First-principles data

| Crystal | Space group | System | Theory | V/N [Å³ per atom] |
|---|---|---|---|---|
| trigonal Ga₂AsSb | P3m1 | at 2 GPa | r2SCAN+rVV10 | 24.7 |
| Ca4In | I4/m | - | TM | 35.6 |